First-principles data

Crystal	Space group	Theory	min. optical phonon freq. at Γ (imag. as negative) [cm^-1]
InAlSe2	R-3m	PBEsol	37.65